[PBEsol on HSE06 geometries] baddeleyite-type HfO₂, substitutional La on the Hf site adjacent to substitutional Sc on the Hf site, charge -1, spin 1/2, about C1 symmetry, nucleus: Hf with 7 O at 2.01 to 2.32 Å, 2.07 Å from the atom with the most spin (remark: this charge is never the stable one; the isotropic part lacks core polarization): ¹⁷⁷Hf isotropic hyperfine parameter a_iso = -16.1 MHz, ¹⁷⁷Hf anisotropic hyperfine parameter b (A∥ = a + 2b) = -0.71 MHz